Calculated properties

Task: estimate the PBEsol result for HfTa3C2As2 [#156].
Answer: calculated energy gap 0.00 eV

Q: What does M06-SX give for RbSnSb [P3m1]?
A: The calculated energy gap is 0.46 eV.